DFT-PBE run on TiN (titanium mononitride), (112̄0) thin film, thickness ~7 Å, Mo replacing the outermost Ti atoms finished: WF = 4.3 eV